Simulation summary

| compound | space group | system | functional | remark | E$_{f}$ [eV] |
|---|---|---|---|---|---|
| ScVSi$_{2}$S$_{2}$ | P4mm | Si$_{V}$[0] defect, 24-site supercell, all Δμ = 0 relative to the elemental phases | revPBE | doubtful: it includes the strain energy of another functional's geometry | 2.6 |
| InGa$_{5}$As$_{2}$Sb$_{4}$ | P3m1 | V$_{As}$[0] defect (next to 1 Ga and 3 In), 36-site supercell, all Δμ = 0 relative to the elemental phases | DFT (LDA) | doubtful | 2.1 |
| LaSc2BiO6 | R3 | neutral Sc vacancy (site 2 of 2), 30-atom cell, from the pure elements | SevenNet-l3i5+D3(BJ) (machine-learned potential) | - | 10.9 |
| 2H-MoSe$_{2}$ | P6$_{3}$/mmc | Li$_{i}$[0] defect, molybdenum-rich, 24 atoms/cell | optB88-vdW | doubtful: it includes the strain energy of another functional's geometry | 0.0 |
| diamond-cubic Ge | - | Ge$_{i}$[0] defect, 32-site supercell, all Δμ = 0 relative to the elemental phases | DFT-PBE | - | 3.3 |
| alpha-ZrSi | - | Si$_{i}$[0] defect, silicon-rich, 32 atoms/cell | DFT-r2SCAN | doubtful: it includes the strain energy of another functional's geometry | 4.7 |
| ScAlO$_{3}$ | R32 | Sc$_{Al}$[0] defect, 40-site supercell, all Δμ = 0 relative to the elemental phases | DFT-PBEsol | - | -1.2 |
| CoCuSi$_{4}$ | R$\bar{3}$m | V$_{Cu}$[0] defect, 24-site supercell, all Δμ = 0 relative to the elemental phases | r²SCAN+rVV10 | - | 0.8 |
| Bi2Sb4Te9 | - | neutral Te vacancy (site 8 of 9) in a sheet, 30-atom cell, from the pure elements | LAK | doubtful: it includes the strain energy of another functional's geometry | 1.1 |
| ordered Zr$_{0.5}$Ti$_{0.5}$Si | Pmc2$_{1}$ | Ti$_{Zr}$[0] defect, 32-site supercell, all Δμ = 0 relative to the elemental phases | DFT-PBE | doubtful: it includes the strain energy of another functional's geometry | 0.2 |
| PbSn3O8 | Cmmm | neutral Sn vacancy (site 1 of 2), 24-atom cell, from the pure elements | DFT-PBEsol | - | 12.3 |
| stannite Cu$_{2}$HgSiTe$_{4}$ | - | V$_{Hg}$[0] defect, 32-site supercell, all Δμ = 0 relative to the elemental phases | AM05 | doubtful: it includes the strain energy of another functional's geometry | 1.1 |
| YSc4N5 | R-3m | neutral Sc vacancy (site 2 of 2), 30-atom cell, from the pure elements | PET-OMat-S (machine-learned potential) | - | 9.1 |
| CoNi$_{3}$Si$_{8}$ | P4/mmm | V$_{Ni}$[0] defect (site 1 of 2), 48-site supercell, all Δμ = 0 relative to the elemental phases | DFT (LDA) | - | 2.7 |
| TiSnS$_{2}$Te$_{2}$ | P3m1 | V$_{Te}$[0] defect (next to 3 Ti), 24-site supercell, all Δμ = 0 relative to the elemental phases | PBE+D3(BJ) | - | 2.3 |
| KCdSb | P4/nmm | V$_{Cd}$[0] defect, 24-site supercell, all Δμ = 0 relative to the elemental phases | SevenNet-0+D3(BJ) (machine-learned potential) | - | 0.8 |